Calculated properties

Compound  Space group  Case  Functional  Remark  Result
Ga7AlSe8  P3m1  -  rVV10  -  formation energy -0.58 eV per atom
monoclinic Hf₂Lu₂O₇  C2/m, no. 12  -  r²SCAN  -  theoretical smallest direct gap 4.878 eV
tetragonal ReEuNO₂  I4/mcm, no. 140  -  PBE+U  -  magnetic moment 1.38 μB per atom
orthorhombic Co₂IrW  Cmcm, no. 63  -1.6% biaxial strain in the (010) plane  PBEsol+DMFT  -  largest persistent d-electron local moment in the paramagnet 0.231 μB; maximum equal-time d-shell moment 1.455 μB; effective mass enhancement 1.395
tetragonal VRu₂O₆  P4₂/mnm, no. 136  -  HISS  -  mean density of states in a window of roughly ±0.4 eV centred on EF 0.187 states/eV per atom
tetragonal Cu₃Co₄  I4/mmm, no. 139  -3% uniaxial strain along [100]  GGA-PBEsol  -  mean atomic volume 10.7 Å³/atom
cubic FeMnNbSc  F4̄3m, no. 216  -  GGA-PBEsol  -  mean atomic volume 14.1 Å³/atom
trigonal ZrHfSi₂C₄  P3m1, no. 156  +1.5% biaxial strain in the (0001) plane  ωB97X  -  theoretical bandgap 6.08 eV
monoclinic PdNb₂Ta₈  C2/m, no. 12  +0.8% uniaxial strain along [010]  GGA-PBEsol  -  mean atomic volume 17.3 Å³/atom
trigonal Al₂B₆N₅P₃  P3m1, no. 156  +2% uniaxial strain along [1-100]  AM05  doubtful: the gap is so narrow that the bands may be crossed or inverted  theoretical bandgap 0.08 eV
monoclinic Sc₄SbTe₃  P2/c, no. 13  -  MACE-MPA-0 (machine-learned potential)  -  transverse sound velocity vt of the polycrystalline aggregate 2.333 km/s; Debye temperature from elastic constants 262.1 K
orthorhombic Ga₂BN₃  Imm2, no. 44  at 7.5 GPa  r²SCAN  -  min. optical phonon freq. at Γ (imag. as negative) 180.6 1/cm
GaIn₃Te₄  -  atomically thin sheet  r²SCAN  doubtful  ionization energy 5.64 eV
rhombohedral Zn₅Cd₂Te₇  R3m, no. 160  -  GGA-PBEsol  -  CBM effective mass 0.07 m0
orthorhombic SnHg₂SiAs₄  Ama2, no. 40  -  optB88-vdW  doubtful: it includes the strain energy of another functional's geometry  formation energy 0.00 eV per atom
hexagonal HgNiCe  P6̄2m, no. 189  -  SevenNet-l3i5 (machine-learned potential)  -  elastic constant C44 29.13 GPa; isotropic Poisson ratio (VRH) 0.370; vL (polycrystal) 3.062 km/s; transverse sound velocity vt of the polycrystalline aggregate 1.390 km/s; Debye temperature from elastic constants 169.8 K